compound; case; functional; remark; result
initially unpassivated iridium (100) surface with hydrogen adsorbed to an areal density of 6.8 atoms/nm²; reaction 1/2 H2(g) → H(surface), 1.18 nm² cell; RPBE//r2SCAN+rVV10; r2SCAN+rVV10 missed its lab check; "mean reaction energy (from zero up to this coverage) -0.51 eV; mean reaction energy (from 3.4 per nm² up to this coverage) -0.49 eV"
rearranged form of fluorinated wurtzite ZnO(10-10), with F, after replacing 3.0 O per nm² by 2 F each; reaction O(surface) + 2 HF(g) → 2 F(surface) + H2O(g), 1.34 nm² cell; HSE06//r2SCAN+rVV10; "not checked against measurements; a rebuilt layer, which a real surface needn't reach"; "mean reaction energy (from zero up to this coverage) -1.23 eV; mean reaction energy (from 2.2 per nm² up to this coverage) -1.12 eV"